Simulation summary

crystal, space group, case, method, result
MgVO2(10-14) surface, R-3m, "MgVO2-terminated, with MgVO2 beneath", r2SCAN+U, "shift of the outer O atoms toward the vacuum, relative to the slab midplane 0.01 Å; shift of the outer V atoms toward the vacuum, relative to the slab midplane -0.03 Å; shift of the outer Mg atoms toward the vacuum, relative to the slab midplane -0.04 Å"
Fe3Al13(11-20) surface, R3c, "terminated by a half layer of Al, with 2 Al beneath", DFT-r2SCAN, "shift of the outer Al atoms toward the vacuum, relative to the slab midplane -0.14 Å"